Computed values

Crystal  Case  Method  Remark  Result
PdSn3 on ZnSe(001)  -  r²SCAN with HSE06 band edges  this method failed its lab check  electron barrier 1.16 eV; hole barrier 1.13 eV
zirconium silicon selenide (001)/Cu2CdSnTe4(103) interface  -  r²SCAN+rVV10 with HSE06 band edges  this method failed a lab check: a barrier's change between two metals on one substrate  electron barrier 0.37 eV; hole barrier 0.14 eV
YZn12/CdZnTe2(001)  -  r²SCAN  -  interface energy 0.67 J/m²
molybdenum(111)/titanium(III) oxide (0001) junction  -  r²SCAN+rVV10  -  work of separation 2.79 J/m²; shortest distance across 2.15 Å; contact potential 0.48 eV
Nb3Te/aluminum nitride (0001)  -  r²SCAN with HSE06 band edges  this method failed its lab check  electron barrier 2.17 eV; hole barrier 3.43 eV
tantalum disilicide/SiGe(110)  -  r²SCAN with HSE06 band edges  -  electron barrier 0.73 eV; hole barrier 0.30 eV
Pnma SrY2O4(001) on P42/nmc HfO2(100)  -  r²SCAN+rVV10  -  work of separation 2.21 J/m²; shortest distance across 2.07 Å; interface dipole 0.10 eV
ScPd3(100)/silicon carbide (110) (F-43m) junction  -  r²SCAN+rVV10  -  shortest distance across 2.12 Å; interface dipole -0.62 eV
YIr/SiGe(001)  -  r²SCAN  -  interface energy 0.44 J/m²
zinc tin phosphide (110)/zinc silicon arsenide (110) junction  -  r²SCAN+rVV10  -  work of separation 1.92 J/m²; shortest distance across 2.26 Å; interface dipole -0.02 eV
As in place of Si at the interface of PtSi(110) on Si(111)  1.3×10¹⁴ per cm²  r²SCAN  a nearly equal site gives another shift; an idealized interface; this method failed its lab check  energy relative to the main interface site (in place of Si, in the interior of Si) 0.46 eV; energy relative to the main interface site (in place of Si, in the sixth atomic layer of Si) 0.40 eV; energy relative to the main interface site (in place of Si, in the third atomic layer of Si) 0.28 eV; energy relative to the main interface site (in place of Si, in the second atomic layer of Si) 0.09 eV; energy relative to the main interface site (in place of Si, in the first atomic layer of Si) 0.00 eV; energy relative to the main interface site (in place of Si, in the interior of PtSi) 1.10 eV
H interstitial at the Au(001)/InP(001) interface  1.43×10¹⁴ cm⁻²  HSE06  an idealized interface; the same calculation in r2SCAN failed its lab check on Si and Ge  energy relative to the main interface site (as an interstitial, in the interior of InP) 1.51 eV; energy relative to the main interface site (as an interstitial, in the interface) 0.00 eV; energy relative to the main interface site (as an interstitial, in the interior of Au) 0.65 eV
LaRu2(111)/SrCu2O2(100) junction  -  r²SCAN+rVV10  -  shortest distance across 2.19 Å; interface dipole 0.31 eV
crystalline CdNb on amorphous ZrO2 with 2 O/nm² between them  -  r²SCAN with HSE06 band edges  a learned potential made the glass; doubtful  hole barrier 3.949 eV
nickel arsenide/6H-SiC(000-1)  -  r²SCAN with HSE06 band edges  this method failed its lab check  electron barrier 1.14 eV; hole barrier 1.77 eV
AgLaOS(001)/magnesium silicon arsenide (001) junction  -  r²SCAN+rVV10  -  work of separation 1.49 J/m²; shortest distance across 2.22 Å; interface dipole -0.31 eV
platinum(111) in contact with yttrium fluoride (001) (β-YF3 type)  -  r²SCAN+rVV10 with HSE06 band edges  -  electron barrier 5.59 eV
NiGe(101) film on Ge(111) substrate, W on the Ni site at the interface  1.79×10¹⁴ cm⁻²  HSE06  a coarse k-mesh; an idealized interface; the same calculation in r2SCAN failed its lab check  shift of the electron barrier (doped less clean) 0.13 eV
Pt3Sn(111) contact to single-layer hafnium diselenide  -  r²SCAN+rVV10  -  unrelaxed work of separation 0.839 J/m²; spacing 2.612 Å; work function of the contact 5.254 eV; change of vacuum level on adding the sheet -0.354 eV
NbGa3(101)/lanthanum tristannide (100) junction  -  r²SCAN+rVV10  -  work of separation 2.24 J/m²; shortest distance across 2.65 Å; contact potential 0.02 eV
Sr4P2O(101)/Ca4As2O(001) junction  -  r²SCAN+rVV10  -  work of separation 0.94 J/m²; shortest distance across 2.83 Å; interface dipole -0.74 eV
P-6m2 WN(0001) on R-3c InF3(01-12)  -  r²SCAN+rVV10  this method failed a lab check: work of separation  work of separation 2.39 J/m²
rhodium(111) in contact with La-terminated lanthanum oxyorthosilicate (010) (X1 oxyorthosilicate type)  -  r²SCAN+rVV10 with HSE06 band edges  -  electron barrier 2.85 eV
dimolybdenum carbide (010)/fcc cobalt(100) junction  -  r²SCAN+rVV10  -  work of separation 4.61 J/m²; shortest distance across 1.92 Å; contact potential -0.16 eV